Computed values

(101) surface of α-cristobalite SiO2 with 4.9 Q³ silanols per nm², reaction O-GeCl3* + NH3 → O-GeCl2(NH2)* + HCl (co-reactant's ligand exchange; following O-H* + GeCl4 → O-GeCl3* + HCl; the grafted Ge is bonded to one O of the surface), periodic cell with a 1.63 nm² cross section by r2SCAN+rVV10 -> lower bound for the imaginary frequency ν‡ at the saddle point 713 cm-1